Simulation summary

According to PBE+U, GdMn2F8 in I-42m has a lattice constant a of 5.059 Å and a lattice constant c of 11.40 Å.

In the lab, unstrained WO3 (P21/c) shows a band gap of 2.7 eV (indirect). At the GGA-PBE level, WO3 in Pm-3m (under biaxial strain of +1% in the (110) plane) shows a calculated band gap of 0.5 eV.

According to HSEsol, CeH3O3 in P63/m has a largest spin moment on one atom of 0.979 μB.

At the r²SCAN+D3(BJ) level, In2GaAlAs4 in Cm shows a hole mass (harmonic mean over directions) of 0.117 m_e.

At the GGA-PBE level, Sr4Bi3 in I-43d (+2.4% uniaxial strain along [111], other dimensions held) shows an energy relative to the unstrained cell of 2.739 meV/atom and a uniaxial stress, positive in tension of 0.926 GPa.

According to r²SCAN, W3Re in Immm (+4.5% uniaxial deformation along [001], cell otherwise fixed) has a lowest optical phonon at the zone centre (negative if imaginary) of 83.26 cm⁻¹.

At the PET-MAD-S 1.6 (machine-learned potential) level, Cs3BiSbBr9 in P3m1 shows a volume of 39 Å³ per atom.

According to mBJ, ZrSi5C4Ge2 in R3 has a hole mass (harmonic mean over directions) of 0.452 m_e.

According to SevenNet-l3i5 (machine-learned potential), Mg4PdZn in C2/m (-0.5% [010] uniaxial strain) (remark: doubtful: it relaxed to a cell whose proportions differ from the given one's by over 8%) has an energy relative to the unstrained cell of 0.031 meV/atom and a uniaxial stress, positive in tension of -0.109 GPa.

At the PET-OMat-S (machine-learned potential) level, RuNiAl2 in P4/mmm (-1% [100] uniaxial strain) shows a volume of 13 Å³ per atom.

According to BLYP, SbGa2AlP4 in P-4m2 has a density of states at the Fermi level of 0.140 states/eV per atom.

According to HSE06, a 2D sheet of Ge2SSe (under an in-plane biaxial strain of +0.5%) has a calculated band gap of 1.6 eV.

According to r²SCAN, LiLaBi2 in P4/nmm (+1.5% uniaxial strain along [110]) (remark: doubtful) has a density of states within about 0.2 eV of the Fermi level of 0.251 states/eV per atom and an energy relative to the unstrained cell of 1.931 meV/atom.

At the PBE+U level, NaCoMnO4 in Pmmn shows a formation energy of -1.8 eV per atom.

At the r²SCAN level, HfTa4W2C7 in R3m (under biaxial strain of -1.5% in the (0001) plane) shows a density of states within about 0.4 eV of the Fermi level of 0.314 states/eV per atom, an energy relative to the unstrained cell of 9.257 meV/atom and a mean in-plane stress, positive in tension of -9.318 GPa.

According to GGA-PBEsol, Ag5AsS4 in Cmc21 has a hole mass (harmonic mean over directions) of 0.907 m_e.